{"compound": "2H-MoTe2", "space_group": "P63/mmc", "system": "sheet, 3 layers", "method": "GLLB-SC", "mean electron mass [m_e]": 0.54}
{"compound": "molybdenum diphosphide", "space_group": "C2/m", "method": "GGA-PBEsol", "remark": "doubtful: it includes the strain energy of another functional's geometry", "energy of formation [eV/atom]": -0.60}
{"compound": "Hf2ZrSn3N8", "space_group": "P1", "system": "neutral tin vacancy defect (Vac(Sn)) (site 3 of 3), 28-atom cell", "method": "LDA", "remark": "doubtful: the moment doesn't fit the electron count, so bands are partly filled on this k-mesh", "net spin moment of the cell [μB]": 2.723, "largest spin moment on one atom [μB]": 0.438}
{"compound": "SnPb3Se2Te2", "space_group": "C2/m", "method": "PET-OMat-S (machine-learned potential)", "energy of formation [eV/atom]": -0.45}